Computed values

adsorbed Al(C$_{2}$H$_{5}$)$_{3}$I on Al-terminated Al$_{3}$Ta(110) was studied in rev-vdW-DF2 (remark: this method missed its lab check), where its formation energy relative to Al(s), CH$_{4}$(g), HI(g) and H$_{2}$(g) equals 1.67 eV.

amorphous indium zinc oxide (In:Zn = 2:1 in atomic ratio) with interstitial oxygen (where, in charge state 0, a peroxide bond joins an O bound to Zn (2.08 Å) and In (2.18, 2.44 Å) with an O bound to In (2.26, 2.27 Å), E$_{F}$ at the conduction band bottom, referenced to half the energy of O$_{2}$) was studied in DFT (r2SCAN) (remark: a learned potential made the glass; not checked against measurements, and a related check on crystals missed; one site in one model), where its formation energy of the defect in the 0 charge state equals 0.92 eV.

F interstitial in amorphous In-Ga-Zn-O (In:Ga:Zn = 3:1:2) (site where it relaxes to a fluoride ion in the -1 charge state, F coordinated to Ga (1.83 Å) and In (2.24 Å), Fermi level at the CBM, relative to ½F$_{2}$) was studied in HSE06 (relaxed in HSE06) (remark: a learned potential made the glass; not checked against measurements; one site in one model), where its formation energy of the defect in the -1 charge state equals -2.88 eV.

atomic O adsorbed on Ir(111) precovered with 1.2 (MeCp) per nm² (surface cell area 1.61 nm²) was studied in RPBE//rev-vdW-DF2 (remark: the same calculation in rev-vdW-DF2 missed its lab check on clean surfaces), where its E$_{f}$ (vs. H$_{2}$O(g), H$_{2}$(g)) equals 0.89 eV.

AlCpI adsorbed on Al-terminated θ-CuAl2(001) was studied in rev-vdW-DF2 (remark: this method missed its lab check), where its formation energy relative to Al(s), CH$_{4}$(g), HI(g) and H$_{2}$(g) equals 3.60 eV.

Within RPBE//rev-vdW-DF2, N(ads) on Rh(111) with an existing NH coverage of 4.0 nm⁻² (surface cell area 1.01 nm²) (remark: the same calculation in rev-vdW-DF2 missed its lab check on clean surfaces) is found to have an E$_{f}$ (vs. NH$_{3}$(g), H$_{2}$(g)) of 0.85 eV and a change in adsorption energy relative to the clean surface (positive = weaker binding) of 0.08 eV.

a substitutional nitrogen impurity (N_O) in an amorphous oxide of Ga and Zn in the atomic ratio 1:5 (n-type limit (E$_{F}$ at the CBM), ½N$_{2}$ and ½O$_{2}$ reservoirs, O site with pre-defect bonds to Zn of 1.85, 1.94, 2.02 and 2.44 Å) was studied in DFT (r2SCAN) (remark: a learned potential made the glass; not checked against measurements, and a related check on crystals missed; a single hole may be bound too weakly; one site in one model; includes a lasting rearrangement of the glass), where its formation energy of the defect in the 0 charge state equals 4.01 eV.

Within RPBE//rev-vdW-DF2, Ru(C2H5)Cp(CO) adsorbed on Ru(10-15) (remark: the same calculation in rev-vdW-DF2 missed its lab check) is found to have a formation energy relative to Ru(s), CH$_{4}$(g), H$_{2}$O(g) and H$_{2}$(g) of 8.47 eV.

atomic N adsorbed on Al/Rh-terminated RhAl(110) was studied in RPBE//rev-vdW-DF2 (remark: the same calculation in rev-vdW-DF2 missed its lab check), where its E$_{f}$ (vs. NH$_{3}$(g), H$_{2}$(g)) equals 1.40 eV.

the Mo(NH$_{3}$)Cl$_{3}$ adsorbate on the mixed molybdenum/nitrogen termination of beta-Mo$_{2}$N(001) was studied in r²SCAN+rVV10//rev-vdW-DF2 (remark: the same calculation in rev-vdW-DF2 missed its lab check; some starts fell apart, so it may be short-lived), where its formation energy relative to Mo(s), HCl(g), NH$_{3}$(g) and H$_{2}$(g) equals -6.19 eV.

Within hybrid DFT (HSE06), a substitutional fluorine impurity (F_O) in an amorphous oxide of In and Ga in the atomic ratio 1:5 (averaged over 4 defect sites whose anion is coordinated to 1 In and 1 Ga, electron chemical potential at the CBM, atomic reservoirs ½F$_{2}$ and ½O$_{2}$) (remark: a learned potential made the glass; not checked against measurements; some of its traps are shallow in r2SCAN, and may ionise in a larger cell) is found to have a formation energy of the defect in the -1 charge state of 0.51 eV.

Within rev-vdW-DF2, CH3C(CH2)NCHC adsorbed on Si-terminated NiSi2(111) (remark: this method missed its lab check) is found to have a reaction energy to form it from the gases CH$_{4}$, NH$_{3}$ and H$_{2}$ of 6.06 eV.

Within HISS, interstitial C near the interface of SiO2 on 4H-SiC(1-100) (0.9 Å into the 4H-SiC from interface 1, bonded to 3 C at charge +2, bonded to 3 C + 1 Si at charge -4, Fermi level at the VBM of 4H-SiC, against graphite) (remark: one site in one model; includes a wider rearrangement of the stack; the defect moves or rebonds away from this site; not checked against measurements) is found to have a formation energy, charge state +1 of 1.72 eV, a formation energy, charge state 0 of 3.73 eV and a formation energy, charge state -1 of 7.01 eV.

CoH(PF3)2 adsorbed on Co(0001) was studied in optB88-vdW//rev-vdW-DF2 (remark: the same calculation in rev-vdW-DF2 missed its lab check; some starts fell apart, so it may be short-lived), where its formation energy relative to Co(s), HF(g), PH$_{3}$(g) and H$_{2}$(g) equals -5.07 eV.

Within DFT (r2SCAN), O-vacancy defect near the interface of an amorphous HfO$_{2}$ film on amorphous InGaZn$_{4}$O$_{7}$ (site with 1 Ga and 3 Zn neighbors in amorphous InGaZn$_{4}$O$_{7}$, 2.7 Å away from interface 1, electron chemical potential at the a-InGaZn$_{4}$O$_{7}$ VBM, with respect to O$_{2}$ molecules) (remark: one site in one model; not checked against measurements) is found to have a formation energy, charge state +1 of 2.80 eV and a formation energy, charge state 0 of 4.07 eV.

Within optB88-vdW//rev-vdW-DF2, AlH$_{2}$(N(CH$_{3}$)$_{3}$) on Cu(111) (remark: the same calculation in rev-vdW-DF2 missed its lab check; some starts fell apart, so it may be short-lived) is found to have a formation energy relative to Al(s), CH$_{4}$(g), NH$_{3}$(g) and H$_{2}$(g) of 0.94 eV.

PF2 adsorbed on Si-terminated Mo5Si3(110) was studied in r²SCAN+rVV10//rev-vdW-DF2 (remark: the same calculation in rev-vdW-DF2 missed its lab check), where its reaction energy to form it from the gases HF, PH$_{3}$ and H$_{2}$ equals -2.67 eV.

Within r²SCAN+rVV10//rev-vdW-DF2, acac adsorbed on Al/Sc-terminated Al3Sc(111) (acac: acetylacetonate) (remark: the same calculation in rev-vdW-DF2 missed its lab check) is found to have a reaction energy to form it from the gases CH$_{4}$, H$_{2}$O and H$_{2}$ of 3.51 eV.

Within DD-PBE0, a substitutional chlorine impurity (Cl_O) in an amorphous oxide of In and Zn in the atomic ratio 1:3 (O position with first-shell Zn at 1.92, 2.15 Å and In at 2.17, 2.43 Å in the undefected host, E$_{F}$ at the CB minimum, (1/2)Cl$_{2}$ and (1/2)O$_{2}$ as energy references) (remark: a learned potential made the glass; not checked against measurements; one site in one model) is found to have a formation energy of the defect in the +1 charge state of 1.85 eV.

Within HSE06 (relaxed in HSE06), Cl on O's site in amorphous In2O3 (at an O site originally bonded to In at 2.09 Å, In at 2.14 Å, In at 2.21 Å, In at 2.27 Å, Fermi level at the conduction band minimum, against ½Cl2 and ½O2) (remark: a learned potential made the glass; not checked against measurements; one site in one model; a lower form of another sort isn't counted) is found to have a formation energy of the defect in the +1 charge state of 1.75 eV.

interstitial F in loosely packed, low-density amorphous InGaZnO$_{4}$ (4.75 g/cm³) (fluoride site in the -1 state, F bound to 2 In (2.09, 2.26 Å), E$_{F}$ at the CB edge, ref. ½F$_{2}$) was studied in DD-PBE0 (remark: a learned potential made the glass; not checked against measurements; one site in one model), where its formation energy of the defect in the -1 charge state equals -4.31 eV.

Within r²SCAN+rVV10//rev-vdW-DF2, cyclo[CH2CH2CH2CHCHCH] adsorbed on Si-terminated Mo3Si(110) (remark: the same calculation in rev-vdW-DF2 missed its lab check) is found to have an E$_{f}$ (vs. CH$_{4}$(g), H$_{2}$(g)) of 5.26 eV.

Zr(CH3) adsorbed on Si-terminated ZrSi2(021) (axes c < a < b) was studied in r²SCAN+rVV10//rev-vdW-DF2 (remark: the same calculation in rev-vdW-DF2 missed its lab check), where its formation energy relative to Zr(s), CH$_{4}$(g) and H$_{2}$(g) equals -0.45 eV.

Ni(Me-amd) adsorbed on Al/Ni-terminated NiAl(110) precovered with 5.3 Al(CH3) per nm² (0.94 nm² cell, Me-amd: N,N'-dimethylacetamidinate) was studied in rev-vdW-DF2 (remark: this method missed its lab check on clean surfaces; an adsorbed state may be short-lived), where its formation energy relative to Ni(s), CH$_{4}$(g), NH$_{3}$(g) and H$_{2}$(g) equals 4.24 eV and its change in adsorption energy relative to the clean surface (positive = weaker binding) equals 0.33 eV.